{"formula": "an O vacancy near the interface of SiO2 on the polar faces of GaN", "case": "2.7 Å into the amorphous SiO2 from interface 2, the N face, (000-1), of GaN against SiO2, at a site bonded to 2 Si", "xc": "HISS", "remark": "one site in one model; one charge is only metastable; not converged with the cell's size; the same calculation in HSE06 missed its lab check", "transition level above valence band of GaN (+2/+1) [eV]": 4.30}
{"formula": "tetragonal P42/nmc HfO2 with La substituting 6.25% of the cation sites and charge-compensating vacancies on 1.56% of the O sites", "case": "εxx = εyy = 0% referred to the polar phase's (111) plane, this phase's own lowest-energy orientation, one SQS realization, Hf30La2O63", "xc": "r2SCAN+rVV10", "remark": "the tetragonal cell is distorted, and is tetragonal only on average", "volume per cation site [Å³]": 33.77, "mean in-plane stress (positive if tensile) [GPa]": 0.2}
{"formula": "wurtzite AlN doped with 16.7% La on the cation sites", "case": "(0001) film, -1% biaxial strain, one Al40La8N48 SQS", "xc": "r2SCAN+rVV10", "mean Bader charge of Al [e]": 2.48, "mean Bader charge of La [e]": 1.80, "mean Bader charge of N [e]": -2.37}
{"formula": "ZnInGaO4", "sg": "R3m", "case": "Ir on In's site, with the pure elements as reservoirs", "xc": "r2SCAN with HSE06 band edges", "remark": "not checked against measurements", "formation energy with Fermi level in mid gap [eV]": 2.68, "most stable charge with Fermi level in mid gap [e]": 1}
{"formula": "layer of N adatoms on Si-terminated ZrSi2(021) (lattice parameters c < a < b)", "case": "0.92 nm² surface supercell", "xc": "rev-vdW-DF2", "remark": "not checked against measurements; the surface itself rearranges; lies above a mixture of thinner and denser layers in rev-vdW-DF2; may be far too high, as forms that rebuild the surface were set aside", "mean formation energy per adsorbate (13.1 per nm², against N2(g)) [eV]": -0.98}
{"formula": "CH3C(O)O(ads) on O-precovered Ir(111) with an O areal density of 9.7 × 10^14 cm⁻²", "case": "1.03 nm² surface supercell", "xc": "r2SCAN+rVV10//rev-vdW-DF2", "remark": "the same calculation in rev-vdW-DF2 missed its lab check on clean surfaces; the layer rearranges into a higher form than its reference, and a lower one may exist; the search may have missed a lower arrangement of the layer", "formation energy (against CH4(g), H2O(g) and H2(g)) [eV]": 2.14, "change in adsorption energy from the clean surface (positive if weaker) [eV]": 0.72}
{"formula": "hydroxylated monoclinic HfO2(-111) surface (2.3 terminal OH/nm², 2.3 bridging OH/nm²)", "case": "surface Hf atom (bonded to 6 O, and to O of the adsorbate; 1.6 Å below the adsorbate-free surface's top heavy atom; one of 2 alike) beside the adsorbed product of the step O-Hf(OMe)3* + H2O → O-Hf(OH)(OMe)2* + MeOH (earlier: Hf(OMe)4 monomer binds at O-H and loses OMe as MeOH), adsorbed at an areal density of 0.76/nm²", "xc": "PBEsol ΔSCF on r2SCAN+rVV10 geometries", "remark": "its lab check passed, but had no case like this; the product may have lower forms; less sure for a transition metal in a compound", "core-level Hf 4f7/2 binding-energy shift (relative to the substrate's own line) [eV]": 0.16}
{"formula": "gaseous Rh(PH3)", "case": "name: (phosphine)rhodium", "xc": "PBE0-D3(BJ)//ωB97X-D3(BJ)", "remark": "not checked against measurements; a ground state's spin is unsure; more diffuse functions might bind the anion more", "adiabatic electron affinity [eV]": 0.37, "anion vertical detachment energy [eV]": 0.35}